- ordered Mo₀.₂₅W₀.₇₅S₁.₇₅Te₀.₂₅ (P3m1): GFN1-xTB (tight binding) (remark: doubtful: it relaxed to a cell whose proportions differ from the given one's by over 8%; without LO-TO splitting) highest zone-center phonon frequency 448 cm-1
- vanadium tin oxide V₃SnO₈ (P2): PBEsol formation energy -2.25 eV/atom
- barium gold phosphide BaAuP (I4̄m2), on the lattice of SrAuP: PBEsol mean distance to the nearest neighbour 2.667 Å, mean distance from the Ba site to its 12 nearest neighbours 3.268 Å
- rubidium manganese bromide Rb₂MnBr₄ (Fmmm), -1% uniaxial strain along [001]: PBEsol net magnetic moment 0.00 μB/atom